compound & symmetry & method & r2SCAN m$_{orb}$ at the site with the largest local moment [Bohr magnetons] \\
\hline
Fe$_{14}$CoGaGe$_{4}$ & I$\bar{4}$ & r2SCAN with spin-orbit coupling in second variation & 0.066 \\
NiPo & P4/nmm & r2SCAN with spin-orbit coupling in second variation & 0.041 \\
Fe5CoP3 & Amm2 & r2SCAN with spin-orbit coupling in second variation & 0.041 \\
Hf$_{3}$TaFe$_{8}$ & P3m1 & r2SCAN with spin-orbit coupling in second variation & 0.041 \\
ThFeCo$_{3}$Ir & P$\bar{6}$m2 & r2SCAN with spin-orbit coupling in second variation & 0.047 \\
CoZn & P4/mmm & r2SCAN with spin-orbit coupling in second variation & 0.071 \\
Mn$_{4}$PbAs$_{2}$ & P6$_{3}$/mmc & r2SCAN with spin-orbit coupling in second variation & 0.032 \\
Mn$_{2}$BiSb & P4mm & r2SCAN with spin-orbit coupling in second variation & 0.042 \\
Fe$_{4}$CoPd$_{6}$Pt$_{7}$ & Amm2 & r2SCAN with spin-orbit coupling in second variation & 0.062 \\
WFe$_{2}$CoP$_{2}$ & Pmn2$_{1}$ & r2SCAN with spin-orbit coupling in second variation & 0.065 \\
MnFe2B4 & Immm & r2SCAN with spin-orbit coupling in second variation & 0.006 \\
Fe$_{6}$SnGe & P4/mmm & r2SCAN with spin-orbit coupling in second variation & 0.053 \\